Computed values

RPBE//r2SCAN+rVV10 predicts that the reaction O-H* + Ta(NMe2)5 → O-Ta(NMe2)4* + HNMe2 (Ta(NMe2)5 = pentakis(dimethylamido)tantalum) on non-crystalline RuO2 skin on Ru(0001) carrying 3.8 OH groups per nm² (native oxide of ruthenium, modelled) (simulation cell cross-section 1.57 nm²) (remark: r2SCAN+rVV10 missed its lab check on barriers; a structure isn't fully relaxed; its electronic state is in doubt; one patch of a glass that a learned potential made) has an E_a from the adsorbed state of 0.05 eV and an energy of the transition state with respect to the separated reactants of 0.66 eV. RPBE//r2SCAN+rVV10 gives the reaction RuCp2 → Ru(C5H5)* + C5H5* (RuCp2 = bis(cyclopentadienyl)ruthenium) on bare Ir(111) (1.02 nm² cell) (remark: r2SCAN+rVV10 missed its lab check on barriers; crowded by its periodic images; from a constrained structure, not a true saddle; the adsorbed molecule has a nearly broken bond) an E_a from the adsorbed state of 1.52 eV. RPBE//r2SCAN+rVV10 gives the reaction SiMe2(nOct)(NMe2) → SiMe2(nOct)* + NMe2* (SiMe2(nOct)(NMe2) = (dimethylamino)dimethyl(octyl)silane) on TiN (100), bare (simulation cell cross-section 1.78 nm²) (remark: r2SCAN+rVV10 missed its lab check on barriers; crowded by its periodic images) an E_a from the adsorbed state of 1.82 eV. r2SCAN+rVV10 gives the reaction MoH(C5H5)2* + H2 → MoH2(C5H5)* + CpH on amorphous HfO2 with 6.7 OH per nm², carrying the product of O-H* + MoCp2H2 → O-MoH(C5H5)2* + H2 (1.19 nm² cell) (remark: not checked against measurements; a lower path may exist; one patch of a glass that a learned potential made; the reference surface relaxed to a lower form) an E_a from the adsorbed state of 1.85 eV and an energy of the transition state with respect to the separated reactants of 1.74 eV. optB88-vdW//r2SCAN+rVV10 gives the reaction Ru(PhEt)(Et-chd) → Ru(PhEt)* + Et-chd (Ru(PhEt)(Et-chd) = (1-ethyl-1,4-cyclohexadiene)(ethylbenzene)ruthenium) on (0001)-oriented 4H-SiC whose topmost Si atoms each carry one chemisorbed H (simulation cell cross-section 0.98 nm²) (remark: r2SCAN+rVV10 missed its lab check on barriers; a lower path may exist; a structure isn't fully relaxed; crowded by its periodic images; on the hexagonally stacked one of this polytype's two terraces; the saddle may be that of another motion) an E_a from the adsorbed state of 1.73 eV and an energy of the transition state with respect to the separated reactants of 0.72 eV. r2SCAN+rVV10 gives the reaction C6H15O3Si* + H2 → Si(nPr)(OMe)3 + H* at a full inhibitor layer of trimethoxy(propyl)silane (bound by Si(nPr)(OMe)3 → SiC6H15O3* + ½ H2; 1.8 per nm²) on clean Pt(111) surface (simulation cell cross-section 1.67 nm²) (remark: this method missed its lab check on layers' densities and losses; the saddle may be that of another motion) an E_a from the adsorbed state of 0.21 eV, an energy of the transition state with respect to the separated reactants of 0.12 eV and a largest barrier from a minimum on the path itself of 0.74 eV. r2SCAN+rVV10 gives the reaction O-H* + MoO2Cl2 → O-MoOCl2(OH)* on hydroxylated rutile SnO2(110) with terminal and bridging OH at 4.7 and 4.7 per nm² respectively (simulation cell cross-section 1.29 nm²) (remark: this method missed its lab check on barriers; a lower path may exist; other bonds change too; sensitive to the slab's thickness) an E_a from the adsorbed state of 0.54 eV and an energy of the transition state with respect to the separated reactants of -0.50 eV. r2SCAN+rVV10 predicts that the reaction MoF6 → MoF5* + F* (opening one of the surface's Si-N bonds) on β-Si3N4(0001) with 6.0 Si-H and 6.0 NH per nm² (1.50 nm² cell) (remark: this method missed its lab check on barriers; includes a rearrangement of the surface; the adsorbed molecule has a nearly broken bond; the path was followed in a higher electronic state) has an E_a from the adsorbed state of 3.26 eV. rev-vdW-DF2//r2SCAN+rVV10 predicts that the reaction Ru(chd)(CO)3 → C9H7O3Ru* + H* (by C-H scission, on the surface's metal atoms; Ru(chd)(CO)3 = tricarbonyl(1,3-cyclohexadiene)ruthenium) on distorted cubic TaN(100), bare (simulation cell cross-section 1.54 nm²) (remark: r2SCAN+rVV10 missed its lab check on barriers; a structure isn't fully relaxed; its electronic state is in doubt; other bonds change too; the ideal slab's distortion is peculiar to this cell) has an E_a from the adsorbed state of 1.29 eV and an energy of the transition state with respect to the separated reactants of -1.44 eV. ωB97M-V//r2SCAN+rVV10 predicts that the reaction Ru(dmpd)2 → Ru(dmpd)* + dmpd* (Ru(dmpd)2 = bis(2,4-dimethylpentadienyl)ruthenium) on a-Al2O3 slab with 7.2 surface OH per nm² (simulation cell cross-section 2.22 nm²) (remark: r2SCAN+rVV10 missed its lab check on barriers; a higher saddle may lie on the way; an approximate top, which may be no true saddle; one patch of a glass that a learned potential made; other bonds change too; the slab has a lower form) has an E_a from the adsorbed state of 2.83 eV and an energy of the transition state with respect to the separated reactants of 1.59 eV. rev-vdW-DF2//r2SCAN+rVV10 predicts that the reaction C8H18O3P* + H2 → OctPO3H2 + H* at a full inhibitor layer of octylphosphonic acid (bound by OctPO3H2 → PC8H18O3* + ½ H2; 5.4 per nm²) on clean W(110) surface (simulation cell cross-section 1.48 nm²) (remark: r2SCAN+rVV10 missed its lab check on layers' densities and losses) has an E_a from the adsorbed state of 1.07 eV, an energy of the transition state with respect to the separated reactants of 0.97 eV, a reaction energy to the adsorbed products, relative to the separated reactants of 0.93 eV, a ΔE, separated reactants → separated products of 2.56 eV and a by-product desorption energy of 1.63 eV. HSE06-D3(BJ)//r2SCAN+rVV10 predicts that the reaction Ru(acac)2(CO)* + H2 → RuH(acac)(CO)* + Hacac on amorphous TiO2 with 4.1 OH per nm², carrying the product of Ru(acac)2(CO)2 → Ru(acac)2(CO)* + CO (simulation cell cross-section 1.46 nm²) (remark: not checked against measurements; one patch of a glass that a learned potential made) has an E_a from the adsorbed state of 0.86 eV, an energy of the transition state with respect to the separated reactants of 0.76 eV, a reaction energy to the adsorbed products, relative to the separated reactants of 0.72 eV, a ΔE, separated reactants → separated products of 1.20 eV and a by-product desorption energy of 0.47 eV.